According to LDA, Co6NbMo (P4/mmm) (remark: doubtful: it includes the strain energy of another functional's geometry) has a ΔE_f of -0.2 eV per atom.